monoclinic HfO2 (space group P21/c), interstitial N, net spin 0 μB at charge +3 and 1 μB at charge +2 by HISS => configuration-coordinate difference ΔQ between the q = +3 and q = +2 equilibrium geometries 2.73 amu^½ Å, largest shift in atomic position between the relaxed +3 and +2 charge states 0.15 angstrom
4H-carborundum, Cl–vacancy complex (Cl_C–V_C), on the quasi-cubic site of C and the quasi-cubic site of C, net spin 0 μB at charge +3 and 1 μB at charge +2, in a metastable form at charge +3 by HSE => configuration-coordinate difference ΔQ between the q = +3 and q = +2 equilibrium geometries 1.82 amu^½ Å, largest shift in atomic position between the relaxed +3 and +2 charge states 0.25 angstrom
corundum (aluminium oxide), substitutional S impurity at the O site, net spin 0 μB at charge +2 and 1 μB at charge +1 by r²SCAN (remark: one charge is never the lowest (negative U)) => configuration-coordinate difference ΔQ between the q = +2 and q = +1 equilibrium geometries 3.88 amu^½ Å, largest shift in atomic position between the relaxed +2 and +1 charge states 0.62 angstrom
interstitial H near the interface of amorphous HfO2 on amorphous In2O3, 3.0 Å into the amorphous HfO2 from interface 2, bonded to 1 O at charge +1, bonded to 3 Hf at charge -1 by HSE (remark: one site in one model; one charge is only metastable; not converged with the cell's size; this method missed its lab check; includes rebonding) => configuration-coordinate difference ΔQ between the +1 and -1 charge states 23.6 amu^½ Å
zinc blende Si0.5Ge0.5, substitutional Re impurity at the Si site, an ordered alloy, net spin 2 μB at charge +1 and 1 μB at charge 0 by r²SCAN (remark: one charge would lose its carrier to a band) => configuration-coordinate difference ΔQ between the q = +1 and q = 0 equilibrium geometries 0.76 amu^½ Å, largest shift in atomic position between the relaxed +1 and 0 charge states 0.03 angstrom
α-quartz SiO2 (space group P3221), Os on Si's site, net spin 2 μB at charge +2 and 1 μB at charge +1 by DD-r2SCAN (remark: the spin is unsure) => configuration-coordinate difference ΔQ between the q = +2 and q = +1 equilibrium geometries 3.49 amu^½ Å, largest shift in atomic position between the relaxed +2 and +1 charge states 0.37 angstrom
Si (elemental silicon), C–O complex (C_i–O_i), net spin 1 μB at charge +1 and 0 μB at charge 0 by HISS => configuration-coordinate difference ΔQ between the q = +1 and q = 0 equilibrium geometries 0.81 amu^½ Å, largest shift in atomic position between the relaxed +1 and 0 charge states 0.06 angstrom
InGaZnO4 (space group P2/m), Se on O's site, with its cations ordered, on the O site with 2 Ga + 2 Zn neighbours at a mean 2.03 Å, net spin 1 μB at charge +1 and 0 μB at charge 0, in a metastable form at charge 0 by HISS (remark: one charge is never the lowest (negative U)) => configuration-coordinate difference ΔQ between the q = +1 and q = 0 equilibrium geometries 2.85 amu^½ Å, largest shift in atomic position between the relaxed +1 and 0 charge states 0.22 angstrom
interstitial-type H defect near the boundary of non-crystalline HfO2 on non-crystalline In3GaZn2O8, 5.6 Å into the amorphous HfO2 from interface 2, bonded to 1 Hf + 1 O at charge +1, bonded to 2 Hf at charge -1 by HSE (remark: one site in one model; one charge is only metastable; this method missed its lab check; includes rebonding) => configuration-coordinate difference ΔQ between the +1 and -1 charge states 13.4 amu^½ Å
H interstitial near the interface of noncrystalline SiO2 on noncrystalline InGaZnO4 (model 2), 5.0 Å into the amorphous SiO2 from interface 2, bonded to 1 O at charge +1, bonded to 1 Si at charge -1 by HSE (remark: one site in one model; one charge is only metastable; this method missed its lab check; includes rebonding) => configuration-coordinate difference ΔQ between the +1 and 0 charge states 11.7 amu^½ Å
interstitial H near the interface of Si3N4 on the polar faces of Al0.25Ga0.75N, 5.0 Å into the amorphous Si3N4 from interface 1, the metal face, (0001), of Al0.25Ga0.75N against Si3N4, bonded to 1 N at charge +1, bonded to 1 Si at charge -1 by HSE (remark: one site in one model; one charge is only metastable; its depth differs with its charge; this method missed its lab check; includes rebonding) => configuration-coordinate difference ΔQ between the +1 and 0 charge states 6.1 amu^½ Å
wurtzite AlN (space group P63mc), Y on Al's site next to a vacancy of Al, net spin 1 μB at charge -2 and 0 μB at charge -3, in a metastable form at charge -2 by HSE => configuration-coordinate difference ΔQ between the q = -2 and q = -3 equilibrium geometries 2.17 amu^½ Å, largest shift in atomic position between the relaxed -2 and -3 charge states 0.31 angstrom
β-trisilicon tetranitride (space group P6_3/m, no. 176), substitutional As impurity at the Si site, net spin 0 μB at charge +1 and 1 μB at charge 0 by HISS (remark: one charge is never the lowest (negative U)) => configuration-coordinate difference ΔQ between the q = +1 and q = 0 equilibrium geometries 2.10 amu^½ Å, largest shift in atomic position between the relaxed +1 and 0 charge states 0.23 angstrom
H_i close to the Si(111)–SiO2 boundary, 5.3 Å into the amorphous SiO2 from interface 2, bonded to 1 O at charge +1, bonded to 1 Si at charge -1 by HSE (remark: one site in one model; one charge is only metastable; this method missed its lab check; includes rebonding) => configuration-coordinate difference ΔQ between the +1 and 0 charge states 3.5 amu^½ Å
InP (indium(III) phosphide), In vacancy, net spin 1 μB at charge 0 and 2 μB at charge -1, in a metastable form at charge 0 by r²SCAN (remark: the same atoms are lower as another defect; may be a broken-symmetry spin state; the spin is unsure) => configuration-coordinate difference ΔQ between the q = 0 and q = -1 equilibrium geometries 3.80 amu^½ Å, largest shift in atomic position between the relaxed 0 and -1 charge states 0.36 angstrom
wurtzite ZnO (space group P63mc), Pd on Zn's site, net spin 2 μB at charge +2 and 3 μB at charge +1 by r²SCAN (remark: one charge would lose its carrier to a band) => configuration-coordinate difference ΔQ between the q = +2 and q = +1 equilibrium geometries 6.70 amu^½ Å, largest shift in atomic position between the relaxed +2 and +1 charge states 0.85 angstrom
interstitial H near the interface of HfO2/SiO2 on Si(110), 0.1 Å into the amorphous SiO2 from interface 3, the second interface of SiO2 with HfO2, bonded to 1 O at charge +1, bonded to 2 Hf at charge -1 by HSE (remark: one site in one model; this method missed its lab check; includes rebonding) => configuration-coordinate difference ΔQ between the +1 and -1 charge states 15.7 amu^½ Å
GaN (gallium(III) nitride), substitutional Sb impurity at the Ga site, net spin 0 μB at charge +2 and 1 μB at charge +1 by DD-r2SCAN => configuration-coordinate difference ΔQ between the q = +2 and q = +1 equilibrium geometries 1.96 amu^½ Å, largest shift in atomic position between the relaxed +2 and +1 charge states 0.16 angstrom
diamond-cubic Ge (space group Fd-3m), O on Ge's site, net spin 0 μB at charge 0 and 1 μB at charge -1 by r²SCAN (remark: it has rearranged away from the named sites; depends on the cell's size) => configuration-coordinate difference ΔQ between the q = 0 and q = -1 equilibrium geometries 2.12 amu^½ Å, largest shift in atomic position between the relaxed 0 and -1 charge states 0.09 angstrom
monoclinic zirconium oxide (space group P2_1/c, no. 14), substitutional Te impurity at the O site, on the O site with 4 Zr neighbours at a mean 2.21 Å, net spin 0 μB at charge +6 and 1 μB at charge +5 by r²SCAN (remark: it has rearranged away from the named sites; one charge is never the lowest (negative U); an unsure charge correction) => configuration-coordinate difference ΔQ between the q = +6 and q = +5 equilibrium geometries 6.04 amu^½ Å, largest shift in atomic position between the relaxed +6 and +5 charge states 0.95 angstrom
interstitial H near the interface of amorphous HfO2 on amorphous InGa3Zn2O8, 1.2 Å into the amorphous InGa3Zn2O8 from interface 2, bonded to 1 O at charge +1, bonded to 2 Zn at charge -1 by HSE (remark: one site in one model; one charge is only metastable; the glass itself may hold the carrier; not converged with the cell's size; this method missed its lab check; includes rebonding) => configuration-coordinate difference ΔQ between the +1 and -1 charge states 25.0 amu^½ Å
interstitial-type O defect near the boundary of non-crystalline HfO2 on non-crystalline SiO2, 1.8 Å into the amorphous HfO2 from interface 2, bonded to 4 Hf at charge +2, bonded to 2 Hf + 1 Si at charge -2 by HSE (remark: one site in one model; a metastable level; includes a wider rearrangement of the stack; the defect moves or rebonds away from this site; not converged with the cell's size; this method missed its lab check; includes rebonding) => configuration-coordinate difference ΔQ between the +2 and +1 charge states 5.1 amu^½ Å
an O vacancy near the interface of amorphous Al2O3 on amorphous InGa3Zn2O8, 1.9 Å into the amorphous Al2O3 from interface 1, at a site bonded to 2 Al + 1 Ga by HSE (remark: one site in one model; one charge is only metastable; a nearby site is lower; a lower state of another sort isn't counted; a lower structure may be missing; this method missed its lab check; includes rebonding) => configuration-coordinate difference ΔQ between the +2 and 0 charge states 13.5 amu^½ Å
near-interfacial V_O in an amorphous HfO2/InGaZnO4 bilayer, both layers amorphous, 5.1 Å into the amorphous InGaZnO4 from interface 1, at a site bonded to 2 Ga + 1 In + 1 Zn by HSE (remark: one site in one model; one charge is only metastable; the glass itself may hold the carrier; the defect moves or rebonds away from this site; not converged with the cell's size; a lower structure may be missing; this method missed its lab check; includes rebonding) => configuration-coordinate difference ΔQ between the +2 and 0 charge states 25.1 amu^½ Å
bixbyite indium sesquioxide (space group Ia-3, no. 206), substitutional Cu impurity at the In site, on the In site with 6 O neighbours at a mean 2.18 Å, net spin 3 μB at charge +1 and 2 μB at charge 0 by DD-r2SCAN (remark: the spin is unsure) => configuration-coordinate difference ΔQ between the q = +1 and q = 0 equilibrium geometries 3.09 amu^½ Å, largest shift in atomic position between the relaxed +1 and 0 charge states 0.25 angstrom
an N vacancy near the interface of pseudomorphic Al0.25Ga0.75N on GaN(0001), 1.0 Å into the Al0.25Ga0.75N from interface 1, the Ga face, (0001), of GaN against Al0.25Ga0.75N, at a site bonded to 4 Ga by HSE (remark: one site in one model; this method missed its lab check) => configuration-coordinate difference ΔQ between the +3 and +1 charge states 7.5 amu^½ Å
near-interface V_O, SiO2 on Si-strained Si0.5Ge0.5(001), 4.5 Å into the amorphous SiO2 from interface 2, at a site bonded to 2 Si by HSE (remark: one site in one model; one charge is only metastable; not converged with the cell's size; this method missed its lab check; includes rebonding) => configuration-coordinate difference ΔQ between the +2 and 0 charge states 19.2 amu^½ Å
V_O centre in the near-interface region of the SiO2/4H-SiC(1-100) system, 5.5 Å into the amorphous SiO2 from interface 2, at a site bonded to 2 Si by HSE (remark: one site in one model; this method missed its lab check; includes rebonding) => configuration-coordinate difference ΔQ between the +2 and 0 charge states 9.8 amu^½ Å